Calculated properties

Crystal & Case & Method & Remark & Result \\
\hline
m-HfO2 (110) slab in vacuum (P21/c, 8 cation layers) & clean surface, 1×2 supercell & r2SCAN+rVV10 & not checked against measurements & average bond length of 2-fold coordinated surface O 1.98 Å; avg. Bader charge of surface O (CN = 2) -1.25 e; average bond length of 3-fold coordinated surface O 2.10 Å; avg. Bader charge of surface O (CN = 3) -1.31 e \\
a free-standing (100) film of 5 cation layers cut from monoclinic (P21/c) Hf0.5Zr0.5O2 & Hf and Zr in alternate planes, bare & r2SCAN+rVV10 & not checked against measurements & mean d(M–O_2c) on the higher-E_vac face 1.97 Å; average Bader charge of O bonded to 2 cations at the surface with the higher vacuum level -1.21 e; mean d(M–O_4c) on the higher-E_vac face 2.24 Å; average Bader charge of O bonded to 4 cations at the surface with the higher vacuum level -1.38 e \\
a free-standing (001) film of 8 cation layers cut from monoclinic (P21/c) ZrO2 & bare & r2SCAN+rVV10 & not checked against measurements & average bond length of 2-fold coordinated surface O 2.04 Å; avg. Bader charge of surface O (CN = 2) -1.28 e; average bond length of 3-fold coordinated surface O 2.07 Å; avg. Bader charge of surface O (CN = 3) -1.29 e; average bond length of 4-fold coordinated surface O 2.26 Å; avg. Bader charge of surface O (CN = 4) -1.38 e \\
unsupported (001) thin film of I41/amd anatase TiO2 with a thickness of 2 metal-atom layers & without adsorbed species & r2SCAN+rVV10 & not checked against measurements & average bond length of 2-fold coordinated surface O 1.98 Å; avg. Bader charge of surface O (CN = 2) -1.08 e; average bond length of 3-fold coordinated surface O 1.93 Å; avg. Bader charge of surface O (CN = 3) -1.18 e \\
free-standing rutile (P42/mnm) SnO2(101) slab with 6 cation layers & peroxide-type oxygen adsorption on both sides, 1 O per side per 27 Å² cell & r2SCAN+rVV10 & not checked against measurements & average bond length of 2-fold coordinated surface O 1.97 Å; avg. Bader charge of surface O (CN = 2) -1.21 e; average bond length of 3-fold coordinated surface O 2.09 Å; avg. Bader charge of surface O (CN = 3) -1.27 e; mean bond length of peroxide O bound to 1 cation (at the surface) 2.01 Å; mean Bader charge of peroxide O bound to 1 cation (at the surface) -0.53 e \\